[DFT (PBEsol)] CsKSSe (P3m1): shear modulus (Hill average) = 8.12 GPa, Young's modulus (Hill average) = 20.90 GPa, elastic constant C11 = 30.19 GPa, elastic constant C12 = 16.61 GPa, elastic constant C13 = 10.03 GPa, elastic constant C33 = 19.94 GPa
[GAM] orthorhombic ordered Cd0.2Hg0.8S0.2Te0.8 (No. 44), (100) surface plane, 9.0 Å film: theoretical band gap = 0.90 eV